Computed values

Calculations on NV (charge state −1) in diamond with a C-13 isotope fraction of 1.45% under an applied strain of (+1.5, −0.5, 0)% with r2SCAN hyperfine tensors in a cluster-correlation expansion (single nuclei) yield a FID time T2* of 0.796 µs.